DFT results

1. SiH2Cl2 on the 0.25 ML hcp-O (2×2) precovered Ru(0001) surface, coverage 0.99 per nm², intact: rev-vdW-DF2 (remark: not checked against measurements; at best metastable, as a reacted form is lower in r2SCAN+rVV10) adsorption energy (negative if bound) -0.69 eV